First-principles data

Task: estimate the GGA-PBE result for Al2PtRh [P4/mmm] (remark: without LO-TO splitting).
Answer: maximum zone-center phonon frequency (no LO-TO splitting) 373 1/cm

Q: What does PBE+D3(BJ) give for ordered K0.5Li0.5HS [P-4m2] (at 8 GPa)?
A: The theoretical min. direct gap is 2.565 eV.